orthorhombic B2C2Li (space group Pnnm)
functional: r2SCAN meta-GGA
C-p PDOS at E_F: 0.172 per eV per atom of any kind